Simulation summary

PBEsol + Kubo-Greenwood run on amorphous phase of Ir80Al20, melt-quenched, static structure (remark: the same calculation in r2SCAN missed its lab check on glasses; a learned potential made the glass) finished: residual resistivity = 118 μΩ cm
LDA + Kubo-Greenwood on PBEsol geometries run on cubic W (Im-3m), randomly placed interstitial C atoms, c = 6.0/100 per lattice site, no phonons, direction-averaged (remark: not checked against measurements; spin-orbit coupling, which is left out, would probably raise it) finished: residual resistivity = 37.0 μΩ cm, residual resistivity per defect concentration = 6.2 μΩ cm per % of sites
PBEsol + Kubo-Greenwood run on PdAl (P213), antisite disorder, long-range order parameter 0.00, where 1 is ordered and 0 random, atoms at rest, averaged over directions (remark: not checked against measurements; the lattice partly rebuilt itself on relaxing; a cell changed shape, which a film might not allow) finished: residual resistivity = 115 μΩ cm
r²SCAN + Kubo-Greenwood on PBEsol geometries run on cubic NiAl (Pm-3m), randomly placed interstitial N atoms, c = 6.1/100 per lattice site, no phonons, direction-averaged (remark: not checked against measurements) finished: residual resistivity = 86.9 μΩ cm, residual resistivity per defect concentration = 14 μΩ cm per % of sites
PBEsol + Kubo-Greenwood run on hexagonal Ti5Si3 (P6_3/mcm), randomly placed Ti atoms on Si sites, Si-site fraction 17%, overall site fraction 6.2/100, no phonons, direction-averaged (remark: not checked against measurements; may be somewhat high, as the method gives the perfect crystal a resistivity too; the host has few or slow carriers, so it may be off severalfold) finished: residual resistivity = 169 μΩ cm, residual resistivity per defect concentration = 27 μΩ cm per % of sites
PBEsol + Kubo-Greenwood run on CoSi2 (Fm-3m), randomly placed B atoms on Si sites, 12.1 per 100 lattice sites, or 18% of the Si sites, atoms at rest, averaged over directions (remark: not checked against measurements; many defects may have changed form on relaxing) finished: residual resistivity = 218 μΩ cm, residual resistivity per defect concentration = 18 μΩ cm per % of sites
LDA + Kubo-Greenwood on PBEsol geometries run on tetragonal CuAl2 (I4/mcm), randomly placed Cu atoms on Al sites, Al-site fraction 4%, overall site fraction 2.9/100, no phonons, direction-averaged (remark: not checked against measurements) finished: residual resistivity = 5.6 μΩ cm, residual resistivity per defect concentration = 2.0 μΩ cm per % of sites
PBEsol + Kubo-Greenwood run on orthorhombic Ni2Si (Pnma), randomly placed Si atoms on Ni sites, Ni-site fraction 18%, overall site fraction 12.0/100, no phonons, direction-averaged (remark: not checked against measurements; many defects may have changed form on relaxing; a cell changed shape, which a film might not allow) finished: residual resistivity = 88.3 μΩ cm, residual resistivity per defect concentration = 7.4 μΩ cm per % of sites
LDA + Kubo-Greenwood on PBEsol geometries run on orthorhombic IrSi (Pnma), antisite disorder, degree of long-range order η = 0.50, 1 for perfect order, 0 for a random alloy, no lattice vibrations, isotropic average (remark: not checked against measurements; the true value may be far higher, owing to localization; part may come from the host's own distortion; the lattice partly rebuilt itself on relaxing; a cell changed shape, which a film might not allow; not fully relaxed) finished: residual resistivity = 300 μΩ cm
PBEsol + Kubo-Greenwood run on RuSi (Pm-3m), randomly placed Si atoms on Ru sites, 11.8 per 100 lattice sites, or 24% of the Ru sites, atoms at rest, averaged over directions (remark: not checked against measurements; the true value may be far higher, owing to localization; the lattice partly rebuilt itself on relaxing; a cell changed shape, which a film might not allow; not fully relaxed) finished: residual resistivity = 365 μΩ cm, residual resistivity per defect concentration = 31 μΩ cm per % of sites
r²SCAN + Kubo-Greenwood on PBEsol geometries run on cubic RhAl (Pm-3m), randomly placed interstitial O atoms, c = 6.1/100 per lattice site, no phonons, direction-averaged (remark: not checked against measurements) finished: residual resistivity = 191 μΩ cm, residual resistivity per defect concentration = 31 μΩ cm per % of sites
LDA + Kubo-Greenwood on PBEsol geometries run on Al3Zr (Pm-3m), randomly placed Al atoms on Zr sites, 5.8 per 100 lattice sites, or 23% of the Zr sites, atoms at rest, averaged over directions (remark: not checked against measurements) finished: residual resistivity = 60.2 μΩ cm, residual resistivity per defect concentration = 10 μΩ cm per % of sites